| compound | space group | functional | result |
|---|---|---|---|
| yttrium(III) telluride | C2/m, monoclinic | r²SCAN+rVV10 | rms displacement of Y along the a axis at 298 K 0.100 Å; square root of the b-axis mean-square displacement of Y at 298 K 0.101 Å; Y c-axis RMS displacement at 298 K 0.108 Å; rms displacement of Te along the a axis at 298 K 0.104 Å; square root of the b-axis mean-square displacement of Te at 298 K 0.104 Å; Te c-axis RMS displacement at 298 K 0.104 Å |
| Ca3O8Ta2 | C2/c, monoclinic | DFT-r2SCAN | rms displacement of Ca along the a axis at 298 K 0.089 Å; square root of the b-axis mean-square displacement of Ca at 298 K 0.079 Å; Ca c-axis RMS displacement at 298 K 0.106 Å; rms displacement of Ta along the a axis at 298 K 0.071 Å; square root of the b-axis mean-square displacement of Ta at 298 K 0.066 Å; Ta c-axis RMS displacement at 298 K 0.066 Å |
| paradamite (AsHO5Zn2) | - | DFT-r2SCAN | rms displacement of Zn along the a axis at 298 K 0.092 Å; square root of the b-axis mean-square displacement of Zn at 298 K 0.091 Å; Zn c-axis RMS displacement at 298 K 0.110 Å; rms displacement of H along the a axis at 298 K 0.171 Å; square root of the b-axis mean-square displacement of H at 298 K 0.174 Å; H c-axis RMS displacement at 298 K 0.131 Å |
| Ge2LaRu2 | I4/mmm, tetragonal | DFT-r2SCAN | La c-axis RMS displacement at 298 K 0.088 Å; u_rms of La perpendicular to c at 298 K 0.080 Å; Ru c-axis RMS displacement at 298 K 0.077 Å; u_rms of Ru perpendicular to c at 298 K 0.062 Å; Ge c-axis RMS displacement at 298 K 0.079 Å; u_rms of Ge perpendicular to c at 298 K 0.067 Å |
| AsP4Y | P21/m, monoclinic | DFT-r2SCAN | rms displacement of P along the a axis at 298 K 0.086 Å; square root of the b-axis mean-square displacement of P at 298 K 0.083 Å; P c-axis RMS displacement at 298 K 0.081 Å |
| Mg2O3Zn | Cmc21, orthorhombic | DFT-r2SCAN | rms displacement of Mg along the a axis at 298 K 0.076 Å; square root of the b-axis mean-square displacement of Mg at 298 K 0.075 Å; Mg c-axis RMS displacement at 298 K 0.083 Å; rms displacement of Zn along the a axis at 298 K 0.079 Å; square root of the b-axis mean-square displacement of Zn at 298 K 0.079 Å; Zn c-axis RMS displacement at 298 K 0.084 Å |
| BCa3N3 | P63/m, hexagonal | DFT-r2SCAN | Ca c-axis RMS displacement at 298 K 0.080 Å; u_rms of Ca perpendicular to c at 298 K 0.081 Å; B c-axis RMS displacement at 298 K 0.070 Å; u_rms of B perpendicular to c at 298 K 0.078 Å; N c-axis RMS displacement at 298 K 0.087 Å; u_rms of N perpendicular to c at 298 K 0.079 Å |
| Ba2SrBiO6 | P21/c | DFT-r2SCAN | rms displacement of Ba along the a axis at 298 K 0.105 Å; square root of the b-axis mean-square displacement of Ba at 298 K 0.106 Å; Ba c-axis RMS displacement at 298 K 0.104 Å; rms displacement of Sr along the a axis at 298 K 0.086 Å; square root of the b-axis mean-square displacement of Sr at 298 K 0.084 Å; Sr c-axis RMS displacement at 298 K 0.087 Å |
| I2OTa | C2/m, monoclinic | r²SCAN+rVV10 | rms displacement of Ta along the a axis at 298 K 0.099 Å; square root of the b-axis mean-square displacement of Ta at 298 K 0.059 Å; Ta c-axis RMS displacement at 298 K 0.083 Å; rms displacement of O along the a axis at 298 K 0.123 Å; square root of the b-axis mean-square displacement of O at 298 K 0.061 Å; O c-axis RMS displacement at 298 K 0.106 Å |
| Mg2Sb3Sr2 | C2/m, monoclinic | r²SCAN+rVV10 | rms displacement of Sr along the a axis at 298 K 0.112 Å; square root of the b-axis mean-square displacement of Sr at 298 K 0.111 Å; Sr c-axis RMS displacement at 298 K 0.102 Å; rms displacement of Mg along the a axis at 298 K 0.113 Å; square root of the b-axis mean-square displacement of Mg at 298 K 0.109 Å; Mg c-axis RMS displacement at 298 K 0.110 Å |
| Cu3STaTe3 | R3m, rhombohedral | r²SCAN+rVV10 | S c-axis RMS displacement at 298 K 0.095 Å; u_rms of S perpendicular to c at 298 K 0.103 Å |
| Mg3Nb2O8 | C2/m, monoclinic | DFT-r2SCAN | rms displacement of Mg along the a axis at 298 K 0.079 Å; square root of the b-axis mean-square displacement of Mg at 298 K 0.072 Å; Mg c-axis RMS displacement at 298 K 0.072 Å; rms displacement of Nb along the a axis at 298 K 0.057 Å; square root of the b-axis mean-square displacement of Nb at 298 K 0.066 Å; Nb c-axis RMS displacement at 298 K 0.070 Å |
| Ba4GeP | P4/mmm | DFT-r2SCAN | Ba c-axis RMS displacement at 298 K 0.134 Å; u_rms of Ba perpendicular to c at 298 K 0.138 Å; Ge c-axis RMS displacement at 298 K 0.122 Å; u_rms of Ge perpendicular to c at 298 K 0.125 Å; P c-axis RMS displacement at 298 K 0.118 Å; u_rms of P perpendicular to c at 298 K 0.122 Å |
| FO4Sb3 | P21/c, monoclinic | DFT-r2SCAN | rms displacement of F along the a axis at 298 K 0.149 Å; square root of the b-axis mean-square displacement of F at 298 K 0.191 Å; F c-axis RMS displacement at 298 K 0.154 Å |
| vanadium dioxide | I4/m, tetragonal | r²SCAN+U | V c-axis RMS displacement at 298 K 0.063 Å; u_rms of V perpendicular to c at 298 K 0.070 Å; O c-axis RMS displacement at 298 K 0.071 Å; u_rms of O perpendicular to c at 298 K 0.077 Å |
| lithium barium orthosilicate | P63cm, hexagonal | DFT-r2SCAN | Li c-axis RMS displacement at 298 K 0.108 Å; u_rms of Li perpendicular to c at 298 K 0.112 Å; Ba c-axis RMS displacement at 298 K 0.113 Å; u_rms of Ba perpendicular to c at 298 K 0.110 Å; Si c-axis RMS displacement at 298 K 0.074 Å; u_rms of Si perpendicular to c at 298 K 0.073 Å |
| Sr3YIrO6 | R-3c | DFT-r2SCAN | O c-axis RMS displacement at 298 K 0.075 Å; u_rms of O perpendicular to c at 298 K 0.086 Å |
| AgErO8W2 | C2/m, monoclinic | DFT-r2SCAN | rms displacement of Ag along the a axis at 298 K 0.127 Å; square root of the b-axis mean-square displacement of Ag at 298 K 0.217 Å; Ag c-axis RMS displacement at 298 K 0.118 Å; rms displacement of Er along the a axis at 298 K 0.068 Å; square root of the b-axis mean-square displacement of Er at 298 K 0.073 Å; Er c-axis RMS displacement at 298 K 0.073 Å |
| ZnS | P3m1 | DFT-r2SCAN | Zn c-axis RMS displacement at 298 K 0.102 Å; u_rms of Zn perpendicular to c at 298 K 0.102 Å; S c-axis RMS displacement at 298 K 0.089 Å; u_rms of S perpendicular to c at 298 K 0.090 Å |
| Ca3O7Ti2 | Cmc21, orthorhombic | DFT-r2SCAN | rms displacement of O along the a axis at 298 K 0.081 Å; square root of the b-axis mean-square displacement of O at 298 K 0.084 Å; O c-axis RMS displacement at 298 K 0.087 Å |
| AlCrMoO6 | P42nm, tetragonal | r²SCAN+U | O c-axis RMS displacement at 298 K 0.062 Å; u_rms of O perpendicular to c at 298 K 0.068 Å |
| Al3CrS6 | R3 | DFT-r2SCAN | Al c-axis RMS displacement at 298 K 0.086 Å; u_rms of Al perpendicular to c at 298 K 0.082 Å; Cr c-axis RMS displacement at 298 K 0.079 Å; u_rms of Cr perpendicular to c at 298 K 0.068 Å; S c-axis RMS displacement at 298 K 0.082 Å; u_rms of S perpendicular to c at 298 K 0.074 Å |
| Sr2ScAlO5 | Cmc21 | DFT-r2SCAN | rms displacement of Al along the a axis at 298 K 0.061 Å; square root of the b-axis mean-square displacement of Al at 298 K 0.078 Å; Al c-axis RMS displacement at 298 K 0.072 Å; rms displacement of O along the a axis at 298 K 0.074 Å; square root of the b-axis mean-square displacement of O at 298 K 0.083 Å; O c-axis RMS displacement at 298 K 0.083 Å |
| CaF8SrZn2 | I-4, tetragonal | DFT-r2SCAN | F c-axis RMS displacement at 298 K 0.129 Å; u_rms of F perpendicular to c at 298 K 0.141 Å |
| AlBCu2Se4 | I-4, tetragonal | DFT-r2SCAN | Cu c-axis RMS displacement at 298 K 0.118 Å; u_rms of Cu perpendicular to c at 298 K 0.117 Å; Al c-axis RMS displacement at 298 K 0.086 Å; u_rms of Al perpendicular to c at 298 K 0.090 Å; B c-axis RMS displacement at 298 K 0.086 Å; u_rms of B perpendicular to c at 298 K 0.088 Å |
| iron phosphate | Cmcm, orthorhombic | r²SCAN+U | rms displacement of O along the a axis at 298 K 0.077 Å; square root of the b-axis mean-square displacement of O at 298 K 0.076 Å; O c-axis RMS displacement at 298 K 0.078 Å |
| AgCuCdSiSe4 | I-4 | DFT-r2SCAN | Si c-axis RMS displacement at 298 K 0.101 Å; u_rms of Si perpendicular to c at 298 K 0.099 Å; Se c-axis RMS displacement at 298 K 0.117 Å; u_rms of Se perpendicular to c at 298 K 0.118 Å |
| P8Sr5 | C2/m, monoclinic | r²SCAN+rVV10 | rms displacement of Sr along the a axis at 298 K 0.109 Å; square root of the b-axis mean-square displacement of Sr at 298 K 0.095 Å; Sr c-axis RMS displacement at 298 K 0.111 Å; rms displacement of P along the a axis at 298 K 0.087 Å; square root of the b-axis mean-square displacement of P at 298 K 0.088 Å; P c-axis RMS displacement at 298 K 0.091 Å |
| AgMnO2 | C2/m, monoclinic | r²SCAN+U | rms displacement of O along the a axis at 298 K 0.095 Å; square root of the b-axis mean-square displacement of O at 298 K 0.076 Å; O c-axis RMS displacement at 298 K 0.089 Å |
| CdMg30O32Zn | P4/mmm, tetragonal | DFT-r2SCAN | Mg c-axis RMS displacement at 298 K 0.064 Å; u_rms of Mg perpendicular to c at 298 K 0.064 Å; Cd c-axis RMS displacement at 298 K 0.058 Å; u_rms of Cd perpendicular to c at 298 K 0.058 Å; Zn c-axis RMS displacement at 298 K 0.069 Å; u_rms of Zn perpendicular to c at 298 K 0.066 Å |
| AgSeTeY | P21, monoclinic | r²SCAN+rVV10 | rms displacement of Te along the a axis at 298 K 0.107 Å; square root of the b-axis mean-square displacement of Te at 298 K 0.107 Å; Te c-axis RMS displacement at 298 K 0.105 Å; rms displacement of Se along the a axis at 298 K 0.105 Å; square root of the b-axis mean-square displacement of Se at 298 K 0.107 Å; Se c-axis RMS displacement at 298 K 0.110 Å |
| Na2Ni(SeO4)2·2H2O | P-1, triclinic | r²SCAN+U | rms displacement of H along the a axis at 298 K 0.175 Å; square root of the b-axis mean-square displacement of H at 298 K 0.173 Å; H c-axis RMS displacement at 298 K 0.151 Å; rms displacement of Se along the a axis at 298 K 0.081 Å; square root of the b-axis mean-square displacement of Se at 298 K 0.090 Å; Se c-axis RMS displacement at 298 K 0.090 Å |